{"formula": "Ni(CH3C(O)CHC(CH2)O) adsorbed on Ni/Si-terminated NiSi(010) (axes b < a < c)", "xc": "rev-vdW-DF2", "remark": "this method missed its lab check", "formation energy w.r.t. Ni(s) + CH₄(g) + H₂O(g) + H₂(g) [eV]": 3.44}
{"formula": "Ru(101̄5) slab with adsorbed atomic H", "xc": "rev-vdW-DF2", "remark": "this method missed its lab check", "ΔEf (vs. H₂(g)) [eV]": -0.64}
{"formula": "CH₃CH₂O adsorbed on F-precovered Mo(110) with 10.7 F atoms per nm²", "case": "1.12 nm² cell", "xc": "optB88-vdW//rev-vdW-DF2", "remark": "the same calculation in rev-vdW-DF2 missed its lab check on clean surfaces; the layer has a lower arrangement that the search missed", "formation energy relative to CH₄(g), H₂O(g) and H₂(g) [eV]": -0.25, "shift in adsorption energy vs. the clean surface (positive if weaker) [eV]": 0.02}
{"formula": "SiHOC(CH₃)(CHC(CH₃)(O)) adsorbed on Si-terminated NiSi₂(111)", "xc": "rev-vdW-DF2", "remark": "this method missed its lab check", "E_f (vs. CH₄(g), H₂O(g), SiH₄(g), H₂(g)) [eV]": 3.20}
{"formula": "CH3CH2C(O)CHCHCHCH adsorbed on Rh(111)", "xc": "r2SCAN+rVV10//rev-vdW-DF2", "remark": "the same calculation in rev-vdW-DF2 missed its lab check; the slab's lower magnetic state isn't used", "formation energy relative to CH₄(g), H₂O(g) and H₂(g) [eV]": 5.86}
{"formula": "IrF on Ir(211)", "xc": "rev-vdW-DF2", "remark": "this method missed its lab check", "E_f [reference phases: Ir(s), HF(g), H₂(g)] [eV]": -0.24}
{"formula": "CHCN adsorbed on Co(0001)", "xc": "RPBE//rev-vdW-DF2", "remark": "the same calculation in rev-vdW-DF2 missed its lab check", "formation energy relative to CH₄(g), NH₃(g) and H₂(g) [eV]": 4.45}
{"formula": "AlH(N(CH₃)₃)/Ni(111)", "xc": "r2SCAN+rVV10//rev-vdW-DF2", "remark": "the same calculation in rev-vdW-DF2 missed its lab check; some starts fell apart, so it may be short-lived", "formation energy w.r.t. Al(s) + CH₄(g) + NH₃(g) + H₂(g) [eV]": 0.59}
{"formula": "Si₃N₄/Si(111) interface with a nearby nitrogen vacancy", "case": "4.2 Å into the amorphous Si3N4 from interface 2, at a site bonded to 3 Si, Fermi level at the VBM of Si, against N2 molecules", "xc": "r2SCAN", "remark": "one site in one model; includes a wider rearrangement of the stack; not checked against measurements", "ΔHf (q = +1) [eV]": 2.18}
{"formula": "CHCHCHC on the Co/Si-terminated (100) surface of CoSi", "xc": "r2SCAN+rVV10//rev-vdW-DF2", "remark": "the same calculation in rev-vdW-DF2 missed its lab check; the slab's lower magnetic state isn't used", "reaction energy of formation from gaseous CH₄ and gaseous H₂ [eV]": 4.73}
{"formula": "NH2 adsorbed on Al-terminated Al3Ti(110)", "xc": "r2SCAN+rVV10//rev-vdW-DF2", "remark": "the same calculation in rev-vdW-DF2 missed its lab check", "reaction energy of formation from gaseous NH₃ and gaseous H₂ [eV]": -1.14}
{"formula": "SiH2OCH(CH3)2 adsorbed on Si-terminated C49-TiSi2(021) (axes a < c < b)", "xc": "optB88-vdW//rev-vdW-DF2", "remark": "the same calculation in rev-vdW-DF2 missed its lab check", "E_f (vs. CH₄(g), H₂O(g), SiH₄(g), H₂(g)) [eV]": 0.21}
{"formula": "N on O's site in amorphous In-Ga oxide (In:Ga = 1:1)", "case": "at an O site originally bonded to Ga at 1.85 Å, Ga at 1.88 Å, Ga at 2.04 Å, Fermi level at the conduction band minimum, against ½N2 and ½O2", "xc": "HISS", "remark": "a learned potential made the glass; not checked against measurements, and a related check on crystals missed; one site in one model", "charged-state formation energy (q = +1) [eV]": 5.42, "charged-state formation energy (q = -1) [eV]": 3.81}
{"formula": "nitrogen-on-oxygen substitutional defect in InGaZnO₄ (amorphous, low density, 5.24 g/cm³)", "case": "at an O site originally bonded to Ga at 1.82 Å, Zn at 1.90 Å, In at 2.11 Å, Fermi level at the conduction band minimum, against ½N2 and ½O2", "xc": "r2SCAN", "remark": "a learned potential made the glass; not checked against measurements, and a related check on crystals missed; one site in one model; includes a lasting rearrangement of the glass", "charged-state formation energy (q = -1) [eV]": 4.04}
{"formula": "O at an interstitial site in a-In₂O₃", "case": "at a site where it rests at charge 0 as a peroxide ion, with O bonded to In at 2.13 Å, In at 2.32 Å, and O bonded to In at 2.18 Å, In at 2.20 Å, In at 2.47 Å, Fermi level at the conduction band minimum, against ½O2", "xc": "HISS", "remark": "a learned potential made the glass; not checked against measurements, and a related check on crystals missed; a single hole may be bound too weakly; one site in one model", "charged-state formation energy (q = -1) [eV]": -0.51}
{"formula": "CH₃CCHCCH₃* on Al-terminated RuAl(100)", "xc": "optB88-vdW//rev-vdW-DF2", "remark": "the same calculation in rev-vdW-DF2 missed its lab check", "reaction energy of formation from gaseous CH₄ and gaseous H₂ [eV]": 4.36}
{"formula": "Mo(NH₃)Br on Mo/N-terminated β-Mo₂N(001)", "xc": "rev-vdW-DF2", "remark": "this method missed its lab check", "formation energy w.r.t. Mo(s) + HBr(g) + NH₃(g) + H₂(g) [eV]": -1.71}
{"formula": "H interstitial in 4:1:1 (In:Ga:Zn) amorphous In-Ga-Zn oxide", "case": "mean over sites, Fermi level at the conduction band minimum, against ½H2", "xc": "HSE06", "remark": "a learned potential made the glass; not checked against measurements; some of its traps are shallow in r2SCAN, and may ionise in a larger cell", "charged-state formation energy (q = -1) [eV]": 0.81}
{"formula": "CH₂C(CH₂)N on Cu(111)", "xc": "r2SCAN+rVV10//rev-vdW-DF2", "remark": "the same calculation in rev-vdW-DF2 missed its lab check", "formation energy relative to CH₄(g), NH₃(g) and H₂(g) [eV]": 4.76}
{"formula": "F on O's site in amorphous In-Ga-Zn oxide (In:Ga:Zn = 2:1:2)", "case": "at an O site originally bonded to Zn at 1.93 Å, Zn at 1.93 Å, In at 2.16 Å, In at 2.22 Å, Fermi level at the conduction band minimum, against ½F2 and ½O2", "xc": "HSE06 (relaxed in HSE06)", "remark": "a learned potential made the glass; not checked against measurements; one site in one model; includes a lasting rearrangement of the glass", "charged-state formation energy (q = -1) [eV]": 1.07}
{"formula": "O interstitial in 2:1:1 (In:Ga:Zn) amorphous In-Ga-Zn oxide", "case": "at a site where it rests at charge 0 as a peroxide ion, with O bonded to In at 2.12 Å, In at 2.22 Å, and O bonded to Zn at 2.01 Å, In at 2.16 Å, Fermi level at the conduction band minimum, against ½O2", "xc": "HSE06 (relaxed in HSE06)", "remark": "a learned potential made the glass; not checked against measurements, and a related check on crystals missed; one site in one model", "charged-state formation energy (q = 0) [eV]": 0.55, "charged-state formation energy (q = -1) [eV]": 0.79, "charged-state formation energy (q = -2) [eV]": -0.23}
{"formula": "TiCp(NH)Cl2 adsorbed on N/Ti-terminated TiN(100)", "xc": "optB88-vdW//rev-vdW-DF2", "remark": "the same calculation in rev-vdW-DF2 missed its lab check; some starts fell apart, so it may be short-lived", "formation energy w.r.t. Ti(s) + CH₄(g) + HCl(g) + NH₃(g) + H₂(g) [eV]": -0.51}
{"formula": "PH2 adsorbed on Si-terminated tetragonal MoSi2(112)", "xc": "optB88-vdW//rev-vdW-DF2", "remark": "the same calculation in rev-vdW-DF2 missed its lab check", "reaction energy of formation from gaseous PH₃ and gaseous H₂ [eV]": -0.94}
{"formula": "PtF adsorbed at the (011) face of PtSi with Si termination (axis convention b < a < c)", "xc": "r2SCAN+rVV10//rev-vdW-DF2", "remark": "the same calculation in rev-vdW-DF2 missed its lab check; some starts fell apart, so it may be short-lived", "E_f [reference phases: Pt(s), HF(g), H₂(g)] [eV]": 0.22}
{"formula": "F at an interstitial site in a-Ga₂O₃", "case": "at a site where it rests at charge -1 as a fluoride ion, with F bonded to Ga at 2.05 Å, Ga at 2.05 Å, Fermi level at the conduction band minimum, against ½F2", "xc": "DD-PBE0", "remark": "a learned potential made the glass; not checked against measurements; one site in one model", "charged-state formation energy (q = -1) [eV]": -3.90}
{"formula": "near-interface oxygen vacancy in a-HfO₂/a-InGaZn₄O₇", "case": "0.1 Å into the amorphous InGaZn4O7 from interface 2, at a site bonded to 2 Hf + 1 Zn, Fermi level at the VBM of amorphous InGaZn4O7, against O2 molecules", "xc": "HSE06", "remark": "one site in one model; a lower structure may be missing; not checked against measurements", "ΔHf (q = +2) [eV]": -2.24}
{"formula": "CH₃CH₂C adsorbed at the (011) face of IrSi with Si termination (axis convention b < a < c)", "xc": "r2SCAN+rVV10//rev-vdW-DF2", "remark": "the same calculation in rev-vdW-DF2 missed its lab check", "reaction energy of formation from gaseous CH₄ and gaseous H₂ [eV]": 2.95}
{"formula": "PF₂ on δ-Ni₂Si(100), Ni-terminated, in the b < a < c axis setting", "xc": "r2SCAN+rVV10//rev-vdW-DF2", "remark": "the same calculation in rev-vdW-DF2 missed its lab check", "formation energy relative to HF(g), PH₃(g) and H₂(g) [eV]": -2.51}
{"formula": "H interstitial defect in the vicinity of the nitrided SiO₂/4H-SiC{0001} polar-face interface", "case": "4.9 Å into the 4H-SiC from interface 1, the Si face, (0001), of 4H-SiC against nitrided SiO2, bonded to 1 C + 1 Si at charge +1, bonded to 4 Si at charge -1, Fermi level at the VBM of 4H-SiC, against H2 molecules", "xc": "HISS", "remark": "one site in one model; not checked against measurements", "ΔHf (q = +1) [eV]": 0.37, "ΔHf (q = 0) [eV]": 3.13}
{"formula": "adsorbed cyclo[CCHCHCHCH] on the Si-terminated Mo₃Si(110) surface", "xc": "optB88-vdW//rev-vdW-DF2", "remark": "the same calculation in rev-vdW-DF2 missed its lab check", "reaction energy of formation from gaseous CH₄ and gaseous H₂ [eV]": 5.26}
{"formula": "atomic H adsorbed on Al-terminated θ-CuAl2(001) precovered with 4.8 N(CH3)2 per nm²", "case": "1.46 nm² cell", "xc": "rev-vdW-DF2", "remark": "this method missed its lab check on clean surfaces; the surface itself rearranges; the search may have missed a lower arrangement of the layer", "ΔEf (vs. H₂(g)) [eV]": -0.02, "shift in adsorption energy vs. the clean surface (positive if weaker) [eV]": 0.07}
{"formula": "SiH2N(CH3)2 adsorbed on Si-terminated ZrSi2(021) (axes c < a < b)", "xc": "rev-vdW-DF2", "remark": "this method missed its lab check", "E_f (vs. CH₄(g), NH₃(g), SiH₄(g), H₂(g)) [eV]": 0.26}